Calculated properties

reduced-density amorphous InGaZnO4 (ρ = 5.24 g cm⁻³), Ga atom (bonded to 4 O; 3.60 Å from the defect) at interstitial H (charge -1; as H on metal; nearest metals Zn at 1.6 Å, Zn at 1.7 Å, In at 3.3 Å, Zn at 3.4 Å and Zn at 3.4 Å)
functional: HSE06 on r2SCAN geometries
remark: such values missed their lab check; a learned potential made the glass; usually not the lowest form at this charge
C_Q (e²qQ/h) of ⁷¹Ga: 20.8 MHz